Computed values

When Bi$_2$NiSc$_6$ [P$\bar{6}$2m] is calculated with r2SCAN meta-GGA, the fractional change in magnetic moment per fractional change in volume is 0.46 and the bulk modulus is 72.3 GPa.
When Ca$_4$S$_5$Sc [I4/mmm] is calculated with r2SCAN meta-GGA, the unscreened Drude plasma energy is 2.33 eV, the minimum unscreened ħω_p over polarizations is 0.78 eV, the energy of the lowest plasmon mode is 1.20 eV, the onset of interband transitions is 3.61 eV, the width of the transparency window above the plasmon is 2.41 eV and the opaque-surface solar absorptance α$_{sol}$ is 77 %.
We ran r2SCAN meta-GGA on C$_4$OTi$_5$ [Immm] (remark: metallic, and in good metals electrons carry most of the heat) and found that its bulk-to-shear modulus ratio is 1.33, its longitudinal acoustic velocity is 10.1 km s⁻¹, its transverse elastic wave velocity v$_t$ is 6.19 km s⁻¹, its Debye-averaged speed of sound is 6.83 km s⁻¹, its Debye temperature (Θ$_D$) is 942 K and its κ$_L$,min is 2.7 W m⁻¹ K⁻¹.
When Sc9InAl2 [P4/mmm] is calculated with r2SCAN meta-GGA, the D(E$_F$) is 0.69 per eV per atom.
When Pd$_5$RuSc$_6$ [Cmmm] is calculated with r2SCAN meta-GGA, the Bader partial charge averaged over Sc sites is 1.58 e, the Bader partial charge averaged over Ru sites is -1.78 e and the Bader partial charge averaged over Pd sites is -1.54 e.
When CuLaMgSi$_2$ [I$\bar{4}$m2] is calculated with r2SCAN meta-GGA (remark: metallic, and in good metals electrons carry most of the heat), the bulk-to-shear modulus ratio is 1.54, the longitudinal acoustic velocity is 5.70 km s⁻¹, the transverse elastic wave velocity v$_t$ is 3.36 km s⁻¹, the Debye-averaged speed of sound is 3.72 km s⁻¹, the Debye temperature (Θ$_D$) is 415 K and the κ$_L$,min is 0.97 W m⁻¹ K⁻¹.
We ran r2SCAN meta-GGA on CrMo$_2$W [P4/mmm] and found that its Mo–Cr nearest-neighbor distance is 2.65 Å and its W–Mo nearest-neighbor distance is 2.71 Å.
When La3AcO4Cl4 [Pmm2] is calculated with r2SCAN meta-GGA, the m*$_h$,a is 2.1 m₀, the m$_h$* (∥ b) is 2.2 m₀ and the hole effective mass along c is 4.0 m₀.
We ran r2SCAN meta-GGA on Sn-119 Moessbauer spectrometry of PSnZr$_3$ [Cmcm] and found that its Sn isomer shift δ (vs. CaSnO$_3$ or SnO$_2$) is 1.72 mm/s, its nuclear quadrupole splitting of Sn is 0.23 mm/s, its EFG tensor eigenvalue V$_{zz}$ for Sn is -2.76 ×10²¹ V/m² and its EFG asymmetry parameter η at the Sn site is 0.26.
We ran r2SCAN meta-GGA on Mg$_2$Pd$_2$Si [C2/c] and found that its magnitude of C$_Q$(Pd) is 183 MHz, its highest ν$_{NQR}$(Pd) is 53.1 MHz, its EFG tensor eigenvalue V$_{zz}$ for Si is -3.22 ×10²¹ V/m² and its EFG asymmetry parameter η at the Si site is 0.33.
We ran HSE06 hybrid DFT on C$_{10}$H$_3$Br$_2$Cl$_2$IN$_2$ [P1] and found that its calculated minimum direct band gap is 4.10 eV, its calculated band gap with SOC is 3.99 eV and its calculated E$_g$^dir (with SOC) is 4.05 eV.
When C$_{12}$H$_{12}$CoN$_{10}$O$_2$S$_2$ [P2$_1$/c] is calculated with r²SCAN+rVV10, the number of 2p electrons per nitrogen atom in filled states is 3.1, the N 2p-band center vs. VBM (occupied states) is -5.27 eV, the number of 1s electrons per hydrogen atom in filled states is 0.5, the H 1s-band center vs. VBM (occupied states) is -7.68 eV, the number of 3p electrons per sulfur atom in filled states is 4.4 and the S 3p-band center vs. VBM (occupied states) is -2.45 eV.
When Ac$_2$IRh$_2$ [P$\bar{6}$m2] is calculated with r²SCAN+rVV10, the optical dielectric constant (real part, 633 nm) is 1.4 and the imaginary part of the dielectric function at 633 nm is 19.
We ran r2SCAN meta-GGA on N$_4$RbReTh [P2$_1$/m] and found that its density of states effective mass for electrons is 1.5 m₀, its effective density of states for electrons at T = 300 K is 4.7e+19 cm^-3, its energy separation between the two lowest conduction bands is 0.28 eV, its effective hole mass is 6.0 m₀, its m*$_{DOS}$,h is 15 m₀ and its effective density of states in the valence band at 300 K is 1.4e+21 cm^-3.
We ran r²SCAN+rVV10 on ordered Ba$_{2.5}$Sr$_{0.5}$Sb$_2$ [C2/m] and found that its bulk-to-shear modulus ratio is 2.19, its longitudinal acoustic velocity is 3.02 km s⁻¹, its transverse elastic wave velocity v$_t$ is 1.61 km s⁻¹, its Debye-averaged speed of sound is 1.80 km s⁻¹, its Debye temperature (Θ$_D$) is 152 K and its κ$_L$,min is 0.28 W m⁻¹ K⁻¹.
When ilmenite-type MnO$_3$Sn is calculated with r²SCAN+U, the second-order elastic constant C$_{11}$ is 287 GPa, the second-order elastic constant C$_{12}$ is 145 GPa, the second-order elastic constant C$_{13}$ is 100 GPa, the second-order elastic constant C$_{33}$ is 203 GPa, the second-order elastic constant C$_{44}$ is 42.4 GPa and the second-order elastic constant C$_{14}$ is 10.8 GPa.